Formula, Case, Method, Remark, Average bond length around Ta [Å], Distance from Ta to its closest neighboring atom [Å], Length of the longest bond between tantalum and its nearest neighbours [Å], Ta off-center displacement [Å], Total spin moment per impurity [μ_B], Average distance from the original host atom to its nearest neighbors before substitution [Å]
InGaZnO4 (R3m) with Ta on 25% of the Zn sites (3.1×10²¹ cm⁻³), "crystal with Ga and Zn in separate layers, periodic array of neutral dopants, at the undoped r2SCAN lattice, site symmetry m", r2SCAN, "not checked against measurements; another form is close in energy, and other methods may prefer it", 2.017, 1.889, 2.218, 0.20, 1.18, 1.987